Q: What does DD-RSH-CAM give for phosphorus on the selenium site (P_Se) in orthorhombic GeSe?
A: The closest phosphorus–germanium distance, charge state 0 is 2.39 Å, the off-center distance of the P dopant, charge state 0 is 0.11 Å, the closest phosphorus–germanium distance, charge state -1 is 2.42 Å and the off-center distance of the P dopant, charge state -1 is 0.13 Å.